compound & system & theory & remark & quadrupole coupling C_Q of ¹⁷O [MHz] \\
\hline
amorphous-phase InGaZnO$_{4}$ & O atom (bonded to 2 In and 1 Zn at 1.95 to 2.08 Å), pristine, quenched model 7 & LAK on r2SCAN geometries & such values missed their lab check; a learned potential made the glass & 4.35 \\